Calculated properties

Q: What does HSE06 (relaxed in HSE06) give for the O-site F dopant in amorphous InGaZnO (In/Ga/Zn = 1/3/2) (O site, original bond lengths 1.89 Å (Ga) and 1.99, 1.99, 2.00 Å (Zn)) (remark: a learned potential made the glass; not checked against measurements; one site in one model; one of its charges may have a lower form; the ion has left its site, so it's more like an interstitial near a neutral vacancy; includes a lasting rearrangement of the glass)?
A: The charge-state transition level (-1/+1) under the CBM is -0.69 eV.

Q: What does HSE06 give for interstitial oxygen in amorphous indium gallium zinc oxide (In:Ga:Zn = 2:1:3) (at a site where it rests at charge 0 as a peroxide ion, with O bonded to Zn at 1.95 Å, Zn at 2.13 Å, In at 2.24 Å, and O bonded to Zn at 2.02 Å, Ga at 2.16 Å, Zn at 2.47 Å) (remark: a learned potential made the glass; not checked against measurements, and a related check on crystals missed; a single hole may be bound too weakly; one site in one model; a lower form of another sort isn't counted)?
A: The charge-state transition level (-1/0) under the CBM is 0.11 eV, the charge-state transition level (-2/-1) under the CBM is 1.53 eV and the charge-state transition level (-2/-1) referenced to the VBM is 0.69 eV.

Q: What does HSE06 give for a hafnium atom occupying a lead lattice site in tetragonal PTO (space group P4mm) (remark: spin-orbit coupling matters here, and is left out; less sure for a partly filled d or f shell; the host's gap is unsure)?
A: The charge-state transition level (+1/+2) under the CBM is 0.45 eV.

Task: estimate the HSE06 result for two H atoms trapped in an O vacancy in low-density amorphous InGaZnO4 (ρ = 4.75 g/cm³) (mean of the values at the individual sites) (remark: a learned potential made the glass; not checked against measurements; the RPA puts such levels lower in energy).
Answer: charge-state transition level (0/+2) under the CBM -0.12 eV and energy separation EC − ET for the +2/0 transition, each charge state having made any downhill hop -0.10 eV

Task: estimate the HSE06 result for one Cl atom replacing one O atom in amorphous Ga-Zn oxide (Ga:Zn atomic ratio 1:2) (mean of the values at the individual sites) (remark: a learned potential made the glass; not checked against measurements; some of its traps are shallow in r2SCAN, and may ionise in a larger cell).
Answer: charge-state transition level (-1/+1) under the CBM -0.37 eV

Q: What does HSE06 (relaxed in HSE06) give for interstitial hydrogen in amorphous indium tin zinc oxide (In:Sn:Zn = 3:1:2) (mean across samples) (remark: a learned potential made the glass; not checked against measurements; the RPA puts such levels lower in energy; some of its traps are shallow in r2SCAN, and may ionise in a larger cell)?
A: The energy separation EC − ET for the +1/-1 transition between the lowest-energy sites of the two charge states is -0.72 eV.

Q: What does DD-PBE0 give for oxygen vacancy in amorphous In–Zn–O (In:Zn = 1:3) (153-atom supercell, sample 1) (remark: a learned potential made the glass; not checked against measurements)?
A: The energy separation EC − ET for the +2/0 transition between the lowest-energy sites of the two charge states is -0.16 eV.

Task: estimate the HSE06 result for interstitial Ru in B-Nb2O5 (space group C2/c) (remark: a lower state may be missing; less sure for a partly filled d or f shell; the host's gap is unsure; this method missed its lab check).
Answer: charge-state transition level (+1/+2) under the CBM 0.32 eV

Q: What does HSE06 give for H_i defect in amorphous In-Si oxide, cation ratio In:Si = 5:1 (mean across samples) (remark: a learned potential made the glass; not checked against measurements; the RPA puts such levels lower in energy; some of its traps are shallow in r2SCAN, and may ionise in a larger cell)?
A: The energy separation EC − ET for the +1/-1 transition between the lowest-energy sites of the two charge states is -0.56 eV.

Q: What does r2SCAN give for H_O (one H on an O site) in amorphous In-Sn-Zn oxide with In:Sn:Zn = 1:1:1 (mean of the values at the individual sites) (remark: a learned potential made the glass; not checked against measurements; the RPA puts such levels lower in energy; some of its traps are shallow in r2SCAN, and may ionise in a larger cell; at some sites another trap is over 1 eV lower)?
A: The charge-state transition level (-1/+1) under the CBM is -1.07 eV and the energy separation EC − ET for the +1/-1 transition, each charge state having made any downhill hop is -1.23 eV.

Q: What does r2SCAN give for H at an interstitial site of a-InGaSnZnO (In:Ga:Sn:Zn = 2:1:1:2) (145-atom supercell, sample 1) (remark: a learned potential made the glass; not checked against measurements; the RPA puts such levels lower in energy)?
A: The (+1/-1) CTL below the CBM (minimum-energy site for each charge, hydridic H only at -1) is -1.30 eV.

Q: What does HSE06 (relaxed in HSE06) give for N on O's site in amorphous Ga-Zn oxide (Ga:Zn = 1:1) (at an O site originally bonded to Ga at 1.85 Å, Ga at 1.89 Å, Zn at 1.97 Å) (remark: a learned potential made the glass; not checked against measurements, and a related check on crystals missed; one site in one model)?
A: The charge-state transition level (0/+1) under the CBM is 1.72 eV and the charge-state transition level (0/+1) referenced to the VBM is 1.14 eV.